Computed values

B2GP-PLYP-D3(BJ)//ωB97X-D3(BJ) run on gas-phase electron-impact dissociative ionization e + Sc(OH)3 → Sc(OH)2⁺ + OH + 2e (remark: not checked against measurements) finished: 0 K thermochemical threshold energy = 11.48 eV
r2SCAN-D4//ωB97X-D3(BJ) run on the gas-phase ion-pair formation e⁻ + BF3(SMe2) → BF2(SMe2)⁺ + F⁻ + e⁻ (remark: not checked against measurements) finished: 0 K thermochemical threshold energy = 9.11 eV